{"compound": "hydroxylated α-cristobalite SiO₂(101) (single silanols, 4.9 OH/nm²)", "system": "reaction O-H* + AlBr3 → O-AlBr2* + HBr (first ligand exchange), cell area 1.63 nm²", "method": "RPBE//r²SCAN+rVV10", "remark": "not checked against measurements", "adsorption energy before reaction (negative if bound) [eV]": -0.74, "reaction energy (from the separated reactants to the separated products) [eV]": -0.50, "reaction energy (from the separated reactants to the adsorbed products, before desorption) [eV]": -0.44, "desorption energy of the gaseous product [eV]": -0.06}